Formula, System, Theory, Total spin population on the Cr atoms [electrons], Total spin population on the O atoms [electrons], Total spin population on the Sn atoms [electrons]
tetragonal rutile tin dioxide, "Cr_Sn, charge state +2, spin S = 1, roughly C2v local symmetry", PBEsol on HSE06 geometries, 1.01, 0.96, 0.02